- TiSi$_4$C$_5$ in I-4m2, #119: BLYP (remark: doubtful: it includes the strain energy of another functional's geometry) formation energy per atom -0.25 eV atom⁻¹
- IrAgCuAl in F-43m, #216: r2SCAN formation energy per atom -0.22 eV atom⁻¹
- B19 nitinol in Pmma, #51: TM formation energy per atom -0.35 eV atom⁻¹ [measured: TiNi (B2, Pm-3m): formation enthalpy = -67 kJ/mol]
- Al$_4$P$_2$AsSb in Pmm2, #25: PBEsol formation energy per atom -0.38 eV atom⁻¹
- IrNi$_3$ in Pm-3m, #221: BLYP (remark: doubtful: it includes the strain energy of another functional's geometry) formation energy per atom 0.08 eV atom⁻¹
- Hf2Cu2Si2AsP in P4mm: r2SCAN-L formation energy per atom -0.57 eV atom⁻¹
- Td-WSe2 in Pmn21: r2SCAN+D3(BJ) formation energy per atom -0.52 eV atom⁻¹ [measured: WSe2 (P63/mmc): formation enthalpy = -185.3 kJ/mol, or -0.6402 eV/atom (298 K)]
- LaSc$_3$O$_6$ in R3, #146: PBEsol formation energy per atom -3.56 eV atom⁻¹
- MgV$_3$N in Pm-3m, #221: r2SCAN formation energy per atom -0.38 eV atom⁻¹
- VSnS$_2$Se$_2$ in P-3m1, #164: rVV10 formation energy per atom -0.53 eV atom⁻¹
- Ag2SnH6 in Fm-3m: PET-OMat-S (machine-learned potential) formation energy per atom 0.71 eV atom⁻¹
- vacancy-ordered double perovskite rubidium hafnium chloride: PBEsol formation energy per atom -2.04 eV atom⁻¹